amorphous In-Ga oxide (In:Ga = 1:1), O atom (of a hydroxyl; neighbours In at 2.17 Å (which has 6 O), In at 2.40 Å (5 O), In at 2.47 Å (6 O); H at 0.972 Å; 0.97 Å from the defect) at an O vacancy holding two H (charge +2; as one H on metal and a hydroxyl; the missing O was bonded to 2 In and 1 Ga; nearest metals Ga at 1.8 Å, In at 2.3 Å, In at 2.9 Å, In at 3.7 Å and Ga at 3.7 Å) by HSE06 ΔSCF on r2SCAN geometries (remark: a learned potential made the glass; without the cell's charged background, about 0.2 eV higher per unit of positive charge) => O 1s core-level shift (CLS) from the mean O binding energy in the pristine film 1.16 eV
initially bare amorphous InGaZnO4 surface after substitution of 2 F for each of 3.4 O atoms per nm², 1.16 nm² cell by r2SCAN+rVV10 (remark: a rebuilt layer, which a real surface needn't reach; one patch of a glass that a learned potential made) => number of back bonds broken in the simulation cell 4
Si–O bond-breaking reaction of Si(OH)3-OGa(OH)2(H2O) (a molecular model of gallium silicate) with HF and H3O⁺ acting together in water, 3 further explicit waters, etchant at 1 mol/L, its parts already together, associative path by LC-ωPBE-D3(BJ)/SMD//B3LYP-D4 (remark: this method missed its lab check; the metal has fewer neighbors than in many solids, so may react far more easily than its film; the metal may hold too few waters; forms with a further bridge, which can be much lower, were left out) => log10 of the per-bond transition state theory rate in s⁻¹ at 25 °C with 1 M preformed etchant complex 3.7
clean nickel (111) surface, ordered monolayer of the phosphonic acid C7H9O3P (R-PO(OH)2 → RPO3H* + ½ H2, R = benzyl), 3.21 molecules per nm², 1 per cell by BEEF-vdW on rev-vdW-DF2 geometries (remark: not checked against measurements) => grafting energy per molecule from the vapour onto the ungrafted surface (favourable when negative) -1.30 eV, bare-surface work function Φ_0 5.27 eV